DFT results

DFT-r2SCAN run on Sm₃SbO₇ (No. 63) (remark: 4f levels left out) finished: pressure derivative of the band gap = 31.1 meV/GPa, theoretical volumetric deformation potential of the energy gap = -5.11 eV, theoretical direct-gap volume deformation potential aV = -5.36 eV, bulk modulus under hydrostatic loading = 164 GPa
DFT-r2SCAN run on Sr₂Ru₂Ga₃ (No. 12) finished: interband contribution to ε2 at 3 eV = 9.2, interband contribution to ε2 at 5 eV = 5.3